DFT results

Task: estimate the PBEsol result for Sb substituting for Si at the metastable form of the coincidence interface of tetragonal MoSi2(110) with O-terminated α-quartz SiO2(0001) (one solute atom per 1.59 nm², matched at 9:7 surface cells, rotated by 19°, SiO2 strained by 4.4% and 4%) (remark: not checked against measurements; an idealized interface, with no sites tried inside the SiO2; the partner has distorted; the clean interface may be only metastable; the solute relaxes over 1 Å off that site).
Answer: segregation energy at the most stable site, relative to a substitutional site in bulk MoSi2 (negative = favorable segregation) -1.75 eV

Q: What does PBEsol give for S in place of Si at the CSL interface of tetragonal MoSi2(110) with β-Si3N4(0001) (areal solute density 1/0.53 nm⁻², commensurate 3:1 surface cells, θ = 29.9°, ε(Si3N4) = 3.1%, 2.8%) (remark: not checked against measurements; an idealized interface, with no sites tried inside the Si3N4)?
A: The segregation energy at the most stable site, relative to a substitutional site in bulk MoSi2 (negative = favorable segregation) is -1.81 eV.

Task: estimate the r2SCAN result for Sb on the Si site at the tetragonal MoSi2(110)/Ti(0001) coincidence interface (solute coverage 1 atom per 0.71 nm², 4:9 coincidence cell, 0.1° rotation, Ti strained 2.8% and 2.5%) (remark: not checked against measurements; an idealized interface, with no sites tried inside the Ti; a lower structure may exist; a lower, rearranged form isn't counted).
Answer: segregation energy at the most stable site, relative to a substitutional site in bulk MoSi2 (negative = favorable segregation) -0.94 eV

Task: estimate the PBEsol result for P on the Mo site at the tetragonal MoSi2(110)/Ru(0001) coincidence interface (solute coverage 1 atom per 1.24 nm², 7:19 coincidence cell, 4.2° rotation, Ru strained 1.6% and 1.3%) (remark: not checked against measurements; an idealized interface, with no sites tried inside the Ru).
Answer: segregation energy at the most stable site, relative to a substitutional site in bulk MoSi2 (negative = favorable segregation) -3.32 eV

Q: What does r2SCAN give for B in place of Si at the MoSi2(110) (tetragonal) / TiN(111) (Ti-terminated) coincidence interface (solute on an Si site 3.5 Å from the interface, one per 0.71 nm², 4:9 cell match, 0.1° rotation, TiN strain 0.9% and 0.6%) (remark: not checked against measurements; an idealized interface, with no sites tried inside the TiN)?
A: The energy of the segregated solute minus that of the solute on a substitutional site in bulk MoSi2 is -0.23 eV.

Q: What does r2SCAN give for Ta-for-Si substitution at the (211) twin boundary in C11b MoSi2 (Si substitutional site, 1.2 Å off the boundary plane, 1 solute/0.85 nm²) (remark: not checked against measurements)?
A: The energy of the segregated solute minus that of the solute on a substitutional site in bulk MoSi2 is -1.03 eV.